Computed values

[DFT (LDA)] TiSiC2 in No. 115 (remark: doubtful: the gap is so narrow that the bands may be inverted): hole mass (harmonic mean over directions) = 0.747 m_e
[DFT-PBEsol] KCdP in No. 129 (remark: doubtful): hole mass (harmonic mean over directions) = 0.510 m_e
[DFT-PBE] CsO in No. 194 (remark: doubtful): hole mass (harmonic mean over directions) = 1.857 m_e
[DFT-PBEsol] VCoSi in No. 216: hole mass (harmonic mean over directions) = 0.686 m_e
[revTPSS] GaP: hole mass (harmonic mean over directions) = 0.215 m_e; vs measured: hole mass = 0.6 m_e (weighted average)
[DFT-PBEsol] CsKH2F4 in No. 97: hole mass (harmonic mean over directions) = 2.915 m_e, highest zone-centre vibration of the computed cell = 1773 cm⁻¹
[DFT-PBEsol] tetragonal CaC2: hole mass (harmonic mean over directions) = 2.448 m_e, elastic constant C11 = 103.8 GPa, elastic constant C12 = 31.75 GPa, elastic constant C13 = 17.07 GPa, elastic constant C33 = 246.5 GPa
[GLLB-SC] HfPtSi in No. 216: hole mass (harmonic mean over directions) = 0.421 m_e
[r2SCAN+SOC] AlB2N2P in No. 156 (remark: doubtful: the gap is so narrow that the bands may be inverted): hole mass (harmonic mean over directions) = 0.396 m_e
[DFT-r2SCAN] BAlN2 in No. 166: hole mass (harmonic mean over directions) = 0.658 m_e
[DFT-PBEsol] ZrCoAs in F-43m: hole mass (harmonic mean over directions) = 1.198 m_e, shear modulus (Hill average) = 88.97 GPa, Young's modulus (Hill average) = 226.9 GPa, elastic constant C11 = 299.9 GPa, elastic constant C12 = 102.0 GPa
[DFT-PBEsol] BaCu2Se2 in No. 139 (remark: doubtful: the gap is so narrow that the bands may be inverted): hole mass (harmonic mean over directions) = 0.322 m_e
[DFT (LDA)] calcite (CaCO3), +1.5% strain applied along the [0001] axis: hole mass (harmonic mean over directions) = 2.311 m_e
[DFT (LDA)] cubic Na2S (remark: doubtful): hole mass (harmonic mean over directions) = 0.900 m_e
[r2SCAN+D3(BJ)] defect chalcopyrite HgGa2Se4 in No. 82: hole mass (harmonic mean over directions) = 0.291 m_e
[DFT-PBEsol] hexagonal La2O3, -3.6% axial strain along [0001] at fixed cross-section (remark: doubtful): hole mass (harmonic mean over directions) = 1.674 m_e
[WC] cubic BN, +2.4% strain applied along the [110] axis: hole mass (harmonic mean over directions) = 0.552 m_e
[GLLB-SC] rock-salt SrO, -1% biaxial strain parallel to (111) (remark: doubtful): hole mass (harmonic mean over directions) = 1.041 m_e
[DFT-PBE] CaO, -0.8% strain applied along the [111] axis: hole mass (harmonic mean over directions) = 0.864 m_e, energy relative to the unstrained cell = 0.543 meV/atom, uniaxial stress, positive in tension = -1.441 GPa
[DFT-PBEsol] ZnSe: hole mass (harmonic mean over directions) = 0.217 m_e, shear modulus (Hill average) = 28.72 GPa, Young's modulus (Hill average) = 75.18 GPa, elastic constant C11 = 89.24 GPa, elastic constant C12 = 53.68 GPa; vs measured: hole mass = 0.6 m_e (zincblende, 300 K), shear modulus = 29 GPa (polycrystal, 298 K), Young's modulus = 70 GPa, C11 = 82.6 GPa (cubic), C12 = 50.6 GPa (298 K)
[PBE+D3(BJ)] B2PSb in No. 160, +3% strain applied along the [0001] axis (remark: doubtful: the gap is so narrow that the bands may be inverted): hole mass (harmonic mean over directions) = 0.267 m_e
[DFT-PBEsol] ordered NaBr0.5Cl0.5 in No. 123: hole mass (harmonic mean over directions) = 1.067 m_e, shear modulus (Hill average) = 13.64 GPa, Young's modulus (Hill average) = 34.39 GPa, highest zone-centre vibration of the computed cell = 181.5 cm⁻¹, energy of mixing from NaCl and NaBr in the Fm-3m structure = 11.82 meV/atom, Poisson's ratio (Hill average) = 0.261
[PBE+D3] wurtzite BP, at p = 2 GPa: hole mass (harmonic mean over directions) = 0.371 m_e
[DFT-PBEsol] CuAu-ordered GaP0.5As0.5 in No. 115: hole mass (harmonic mean over directions) = 0.143 m_e, shear modulus (Hill average) = 47.83 GPa, Young's modulus (Hill average) = 119.0 GPa, elastic constant C11 = 150.1 GPa, elastic constant C12 = 27.44 GPa
[DFT (LDA)] delafossite CuScO2 in R-3m (remark: doubtful): hole mass (harmonic mean over directions) = 0.854 m_e
[DFT-PBEsol] rock-salt SrS in No. 225, +3.6% biaxial strain parallel to (001): hole mass (harmonic mean over directions) = 0.521 m_e, shear modulus (Hill average) = 30.18 GPa, Young's modulus (Hill average) = 72.40 GPa, energy relative to the unstrained cell = 25.06 meV/atom, mean in-plane stress, positive in tension = 3.841 GPa
[TPSS] Sc2InAlN4 in No. 160: hole mass (harmonic mean over directions) = 0.604 m_e
[DFT-PBEsol] hexagonal Li3Sb in P63/mmc: hole mass (harmonic mean over directions) = 0.439 m_e
[revPBE] Sc2AlN3 in No. 139, +4.5% axial strain along [001] at fixed cross-section: hole mass (harmonic mean over directions) = 0.337 m_e, energy relative to the unstrained cell = 19.06 meV/atom, uniaxial stress, positive in tension = 11.47 GPa
[PBEsol+U] BaCu2O2 in No. 139 (remark: doubtful): hole mass (harmonic mean over directions) = 0.787 m_e
[DFT (LDA)] rock-salt BaTe in Fm-3m, +1% biaxial strain in the (110) plane: hole mass (harmonic mean over directions) = 0.357 m_e, energy relative to the unstrained cell = 1.540 meV/atom, mean in-plane stress, positive in tension = 0.623 GPa
[DFT-PBEsol] CsSnAs in P63mc: hole mass (harmonic mean over directions) = 0.253 m_e, shear modulus (Hill average) = 15.98 GPa, Young's modulus (Hill average) = 39.95 GPa, elastic constant C11 = 47.65 GPa, elastic constant C12 = 18.39 GPa